Crystal  Symmetry  System  Theory  Remark  Result
Co2P2O7  P21/c, No. 14  T/K = 300  r2SCAN+U  -  heat-carrier mean free path (median) 3.6 nm; median lifetime of the phonons responsible for heat conduction 1.2 ps
trigonal GST (0001) deposited on orthorhombic thallium iodide (001)  -  -  r2SCAN+rVV10  -  interface dipole (ID) -0.07 eV
YAl7N8  Cm  Mn on Y's site  r2SCAN with HSE06 band edges  Its formation energy is below zero at every Fermi level, so either the crystal takes up this defect in bulk, or a competing phase that would limit it isn't listed  transition level ε(0/+1) measured from the VBM 1.92 eV; donor ionization energy (0/+1) 2.61 eV; acceptor ionization energy (−1/0) 2.55 eV; transition level ε(−1/0) measured down from the CBM 1.98 eV
HgGa2Se3S  P1, No. 1  -  r2SCAN+rVV10  -  Vzz at the Hg nucleus 5.40 ×10²¹ V/m²; EFG asymmetry parameter η at the Hg site 0.59; magnitude of the Hg quadrupole coupling constant 50.5 MHz; highest-frequency Hg NQR line 26.7 MHz
Ca2CoRuO6  P-1, No. 2  -  HSE06  -  magnitude of the largest Co magnetic moment within atomic spheres 3.03 μB; magnitude of the largest Ru magnetic moment within atomic spheres 1.57 μB; magnitude of the largest O magnetic moment within atomic spheres 0.18 μB
Zr4IrAu  F-43m, No. 216  Mössbauer hyperfine parameters of 197Au  r2SCAN  -  Mössbauer quadrupole splitting of gold 1.51 mm/s; Vzz at the Au nucleus 14.2 ×10²¹ V/m²; EFG asymmetry parameter η at the Au site 0.00
glassy WAlHfSi (atomic ratio W:Al:Hf:Si = 45:25:15:15)  -  -  r2SCAN  a learned potential made the glass; the density missed its lab check  modulus of elasticity in tension 155.882 GPa; mean coordination by solid-angle shells 12.173; mean bond length by solid-angle shells 2.848 Å
PdAu2Bi6  P21/c, No. 14  Mössbauer hyperfine parameters of 197Au  r2SCAN+rVV10  -  Mössbauer quadrupole splitting of gold 0.99 mm/s; Vzz at the Au nucleus 8.96 ×10²¹ V/m²; EFG asymmetry parameter η at the Au site 0.48
LiH2AsO4  Pna21, No. 33  mobile holes (h⁺)  HSE06 + SOC  The holes are so heavy that they may hop rather than move in bands, which the calculation assumes  S at carrier concentration 1e+18 cm⁻³ and T = 300 K 808 uV/K; S at carrier concentration 1e+19 cm⁻³ and T = 300 K 610 uV/K; S at carrier concentration 1e+20 cm⁻³ and T = 300 K 411 uV/K; S at carrier concentration 1e+21 cm⁻³ and T = 300 K 212 uV/K
DyPtSb  F-43m  O on Sb's site  HSE06  further charges may be stable; 4f levels left out  acceptor ionization energy (−1/0) 0.22 eV; transition level ε(−1/0) measured down from the CBM 0.56 eV
Ge3As2P  C2/m  -  r2SCAN + SOC  The undoped crystal's own electrons and holes change the coefficient by 10 μV/K or more up to 10¹⁸ per cm³ at 600 K and up to 10¹⁹ at 900 K, and the second set's often at heavier doping and lower temperature too. Those values hang on the gap, and on giving electrons and holes the same relaxation time. r2SCAN usually makes a gap too narrow. HSE06 gives these bands a gap of 0.98 eV  intrinsic conductivity per unit relaxation time (σ/τ) along the best-conducting principal axis at T = 300 K 9.5e-06 ×10¹⁸ per Ω m s; undoped σ/τ along the second-best conducting axis at 300 K 4.7e-06 ×10¹⁸ per Ω m s
PoO2  Fm-3m  Cl on O's site  r2SCAN with HSE06 band edges  further charges may be stable  transition level ε(0/+1) measured from the VBM 2.58 eV
Ni3Ir2B2  C2/m, No. 12  -  r2SCAN  -  Vzz at the Ir nucleus 8.02 ×10²¹ V/m²; EFG asymmetry parameter η at the Ir site 0.60; magnitude of the Ir quadrupole coupling constant 158 MHz; highest-frequency Ir NQR line 83.7 MHz
BiSF  Pnma, No. 62  -  r2SCAN+rVV10 and r2SCAN  -  polaronic electron mass 0.76 m0
AuCrS2  R3m, No. 160  Mössbauer hyperfine parameters of 197Au  r2SCAN  -  Mössbauer quadrupole splitting of gold -2.39 mm/s; Vzz at the Au nucleus -22.6 ×10²¹ V/m²; EFG asymmetry parameter η at the Au site 0.00
RbAuSe2S  C2/c, No. 15  -  r2SCAN+rVV10  -  magnitude of the Au quadrupole coupling constant 648 MHz; highest-frequency Au NQR line 324 MHz
Cs6Br5  C2/m, No. 12  -  r2SCAN+rVV10  -  a-axis electron effective mass 1.0 m0; effective mass of electrons along the ab-plane normal 1.8 m0; conduction-band effective mass along b 2.1 m0
TiMn6Al5  Immm  -  r2SCAN + SOC  -  orbital moment μL of Ti for spins parallel to the a axis -0.015 μB
amorphous Fe65B18Ta17  -  -  r2SCAN  a learned potential made the glass; the density missed its lab check  mean coordination by solid-angle shells 12.085; mean bond length by solid-angle shells 2.553 Å
LaAuZn  P63/mmc, No. 194  -  r2SCAN  -  Vzz at the Au nucleus 40.3 ×10²¹ V/m²; EFG asymmetry parameter η at the Au site 0.00
ZnV2O6  Pbcn, No. 60  vanadium-site Mo (Mo_V), at the allowed chemical potentials that minimize its formation energy  r2SCAN with HSE06 band edges  further charges may be stable  ΔEf(q = +1) with the Fermi energy at the VBM -2.42 eV; ΔEf(q = 0) with the Fermi energy at the VBM 0.42 eV
Cs6InS4  P63mc, No. 186  -  r2SCAN+rVV10  -  n(Cs 5p) per atom summed over filled states 5.9; Cs 5p-band center vs. VBM (occupied states) -10.79 eV; n(In 5s) per atom summed over filled states 1.0; In 5s-band center vs. VBM (occupied states) -8.08 eV; n(In 5p) per atom summed over filled states 1.7; n(S 3p) per atom summed over filled states 5.2
Mg4NiPt5  P4/mmm, No. 123  -  r2SCAN + SOC  -  magnetic anisotropy constant K -1.51 MJ/m³; anisotropy energy E_ani -1.4 meV per magnetic atom
Ca6GaN5  P63/mcm, No. 193  Ga self-interstitial (Ga_i), at the allowed chemical potentials that minimize its formation energy  r2SCAN with HSE06 band edges  further charges may be stable  ΔEf(q = +2) with the Fermi energy at the VBM -0.29 eV
Mg8AuZn2  Immm  -  r2SCAN  -  Vzz at the Au nucleus -8.63 ×10²¹ V/m²; EFG asymmetry parameter η at the Au site 0.25; magnitude of the Au quadrupole coupling constant 114 MHz; highest-frequency Au NQR line 57.7 MHz
Na4CuAuP2  C2/m, No. 12  Mössbauer hyperfine parameters of 197Au  r2SCAN  -  Mössbauer quadrupole splitting of gold -5.96 mm/s; Vzz at the Au nucleus -55.2 ×10²¹ V/m²; EFG asymmetry parameter η at the Au site 0.33
RbTcH2Cl8  P-1, No. 2  -  r2SCAN  -  Dsw 155 meV Å²; exchange stiffness coefficient 0.42 pJ/m
V2CrGe6  C222, No. 21  -  r2SCAN  -  TC 295 K; magnetic ordering temperature in the mean-field approximation 391 K; TCW 391 K; total magnon bandwidth W_mag 208 meV
rutile SnO2  -  Sn-site Nb (Nb_Sn)  HSE06  further charges may be stable  transition level ε(0/+1) measured from the VBM 2.81 eV
CaYPtGa  Amm2, No. 38  -  r2SCAN  -  Vzz at the Pt nucleus 33.2 ×10²¹ V/m²; EFG asymmetry parameter η at the Pt site 0.69
Y2FeIn  P4/mmm, No. 123  -  r2SCAN + SOC  -  orbital moment of Y for c-axis magnetisation -0.009 μB; orbital moment μL of Y for spins parallel to the a axis -0.004 μB
NbRu2Pt  P4/mmm  -  r2SCAN  -  magnitude of the Ru quadrupole coupling constant 16.7 MHz; highest-frequency Ru NQR line 4.63 MHz; Vzz at the Pt nucleus -2.59 ×10²¹ V/m²; EFG asymmetry parameter η at the Pt site 0.00